Calculated properties

We ran HSE06-D3(BJ)//r2SCAN+rVV10 on the reaction N-SiH2Cl* + N → N-SiHCl* + NH (hydrogen abstraction by a radical; following N-H* + SiH2Cl2 → N-SiH2Cl* + HCl; the grafted Si is bonded to one NH of the surface) on β-Si3N4(0001) functionalized with 6.0 NH2 and 6.0 NH per square nanometer (slab area 1.50 nm² per cell) and found that its position of the reacted slab's lowest empty electronic state relative to E_vac after release of any product gas is -2.50 eV.
We ran r2SCAN+rVV10 on the reaction O-H* + AlMe3 → O-AlMe2* + CH4 (first ligand exchange) on Si(111), with one OH on each top Si atom (slab area 1.15 nm² per cell) (remark: its k-points omit Γ, so the gap may be too wide) and found that its position of the reacted slab's lowest empty electronic state relative to E_vac after release of any product gas is -3.66 eV.
When the reaction O-H* + Ti(OMe)4 → O-Ti(OMe)3* + MeOH (first ligand exchange) on hydroxylated α-Al2O3(0001), with 15.3 bridging OH per nm² (1.37 nm² cell) is calculated with HSE06-D3(BJ)//r2SCAN+rVV10, the position of the reacted slab's lowest empty electronic state relative to E_vac after release of any product gas is -1.16 eV.